Computed values

Zn2SnMgO4 [Cm], (010) surface, 5.0 Å thick layer by HSE12 (remark: doubtful: it includes the strain energy of another functional's geometry) → surface formation energy 0.5 J/m^2
ZrCa2O4 [Pbam], (010) surface, 14.7 Å thick layer by DFT (PBEsol) → surface formation energy 1.2 J/m^2